When a 2D sheet of Bi3SbTe6 (Pm) (1 layer) is calculated with HSE06, the calculated band gap is 1.4 eV. We ran HSE06 on In3GaN4 (Pm) and found that its calculated band gap is 1.0 eV. We ran HSE06 on the (100) surface of SiSn (Pmm2) (6.4 Å film, hydrogen-capped) and found that its calculated band gap is 2.0 eV. We ran LDA on the (010) surface of HfZrPdPtSi2 (Pmc21) (22.6 Å film) and found that its calculated band gap is 0.0 eV.